Q: What does LAK give for L21 TiRu2Si?
A: The V/N is 13.6 Å³ per atom.

Q: What does DFT-LDA give for MgBePb2As4 (space group I-4)?
A: The V/N is 25.0 Å³ per atom.